Simulation summary

Crystal  Symmetry  System  Functional  Remark  Result  experiment
Mn-Hg-Cd compound Mn2HgCd  Fm-3m  -2.4% uniaxial strain along [111]  GGA-PBE  -  atomic volume 17.6 Å³ per atom  -
HfGeO4  P-421m  +2.4% biaxial strain in the (001) plane, other dimensions held  revTPSS  -  electron band mass 0.35 m0  -
La2YAlO6  R-3  -  GGA-PBEsol  -  calculated smallest valence-to-conduction band gap at the same k-point 4.339 eV  -
BaMg2P2 (barium magnesium phosphide)  P-3m1  -  MACE-MPA-0 (machine-learned potential)  -  stiffness matrix element C44 45.81 GPa; Poisson's ratio from the Hill-averaged bulk and shear moduli 0.229; polycrystalline longitudinal elastic wave velocity v_l 5.810 km s⁻¹; transverse elastic wave velocity in the polycrystal 3.443 km s⁻¹; Debye temperature derived from elastic moduli 388.5 K  -
VW7N8 (vanadium tungsten nitride)  P3m1  -  r²SCAN  -  mean density of states in a window of roughly ±0.4 eV centred on E_F 0.417 states/eV per atom  -
Ir-Fe-Pt compound IrFe2Pt  P4/mmm  -  GGA-PBEsol  -  crystal density 15.80 g/cc; average nearest-neighbor distance ⟨d_NN⟩ 2.618 Å; a 3.833 Å; unit cell dimension c 3.568 Å; mean distance between the iridium site and the 12 closest atoms 2.649 Å  -
La2ZnTi3O10 (lanthanum zinc titanium oxide)  I-4m2  +1% biaxial strain in the (001) plane, other dimensions held  LAK  -  calculated smallest valence-to-conduction band gap at the same k-point 2.928 eV  -
Sn  I4/mmm  -  r²SCAN  doubtful  stiffness matrix element C44 20.75 GPa; Poisson's ratio from the Hill-averaged bulk and shear moduli 0.283; empirical-model Hv 3.015 GPa; polycrystalline longitudinal elastic wave velocity v_l 3.538 km s⁻¹; transverse elastic wave velocity in the polycrystal 1.948 km s⁻¹; Debye temperature derived from elastic moduli 193.2 K  Sn (I41/amd): Poisson's ratio = 0.33 (293 K, annealed), Vickers hardness = 0.05 GPa, longitudinal speed of sound = 3.32 km/s (293 K, isotropic solid), transverse speed of sound = 1670 m/s (298 K, rolled); Sn (β, white, I41/amd): Debye temperature = 196 K (0 K)
Cd2Zn2Se2TeS  P3  -  Stillinger-Weber (force field)  -  atomic volume 25.8 Å³ per atom  -
ScGaN2  R-3m  -0.5% biaxial strain in the (0001) plane  GGA-PBE  -  total (electronic + ionic) dielectric constant 50.5  -
Ag2CO3  C2/m  at 5 GPa  r²SCAN  -  electron band mass 0.49 m0  -
Fe-Pd compound FePd  P63/mmc  -  MACE-MPA-0 (machine-learned potential)  without LO-TO splitting  highest-frequency Γ mode without LO–TO splitting 226 1/cm  -
CuSn3  Pm-3m  -  GGA-PBE  doubtful: it includes the strain energy of another functional's geometry  relative energy vs. the P63/mmc polymorph 55.63 meV atom⁻¹  -
Ti2VC3 (titanium vanadium carbide)  Immm  -  GFN1-xTB (tight binding)  without LO-TO splitting  highest-frequency Γ mode without LO–TO splitting 591 1/cm  -
Na6PBi  P-6m2  +1.5% biaxial strain in the (0001) plane  PET-OMAD-S (machine-learned potential)  -  atomic volume 27.7 Å³ per atom  -
BiSbTe3  R3m  -  MACE-MPA-0 (machine-learned potential)  doubtful: it relaxed to a cell whose proportions differ from the given one's by over 8%  formation energy from the elements -0.01 eV/atom  -